{"formula": "Bi2CsF7", "sg": "Cmm2", "xc": "DFT (r2SCAN)", "formation enthalpy [eV atom⁻¹]": -2.70}
{"formula": "ThPb2Ge2O8", "sg": "R-3m", "xc": "r²SCAN+rVV10", "formation enthalpy [eV atom⁻¹]": -2.15}
{"formula": "(HF)3(NF3)", "sg": "R3", "xc": "rev-vdW-DF2", "formation enthalpy [eV atom⁻¹]": -1.12}
{"formula": "ZnAl2Se4", "sg": "Fd-3m", "xc": "DFT (r2SCAN)", "formation enthalpy [eV atom⁻¹]": -0.95}
{"formula": "NaAg2CoF6", "sg": "Fm-3m", "xc": "r²SCAN+U", "formation enthalpy [eV atom⁻¹]": -1.92}
{"formula": "AgGaSe2O6", "sg": "P-3m1", "xc": "DFT (r2SCAN)", "formation enthalpy [eV atom⁻¹]": -0.98}
{"formula": "KClO3", "sg": "R3m", "xc": "hybrid DFT (HSE06)", "formation enthalpy [eV atom⁻¹]": -0.68, "expt.": "KClO3 (P21/m): formation enthalpy -397.73 kJ/mol, or -0.82444 eV/atom (298.15 K)"}
{"formula": "GdLiRb2Cl6", "sg": "Fm-3m", "xc": "r²SCAN+rVV10", "formation enthalpy [eV atom⁻¹]": -2.46}
{"formula": "Hg3Li5", "sg": "P6_3/mcm", "xc": "r²SCAN+rVV10", "formation enthalpy [eV atom⁻¹]": -0.30}
{"formula": "Sc2TiPt3", "sg": "Immm", "xc": "DFT (r2SCAN)", "formation enthalpy [eV atom⁻¹]": -1.23}
{"formula": "Hg2Ge2O5", "sg": "C2", "xc": "hybrid DFT (HSE06)", "formation enthalpy [eV atom⁻¹]": -1.21}
{"formula": "TlCs2SbI6", "sg": "Fm-3m", "xc": "hybrid DFT (HSE06)", "formation enthalpy [eV atom⁻¹]": -0.99}
{"formula": "V2Re2RuSi", "sg": "Cmmm", "xc": "DFT (r2SCAN)", "formation enthalpy [eV atom⁻¹]": -0.49}
{"formula": "Y2HS2", "sg": "P4/nmm", "xc": "r²SCAN+rVV10", "formation enthalpy [eV atom⁻¹]": -1.94}
{"formula": "Hg2PdMgLi4", "sg": "I4/mmm", "xc": "DFT (r2SCAN)", "formation enthalpy [eV atom⁻¹]": -0.31}
{"formula": "Ti3Ba4Si3O16", "sg": "Cmc2_1", "xc": "DFT (r2SCAN)", "formation enthalpy [eV atom⁻¹]": -3.29}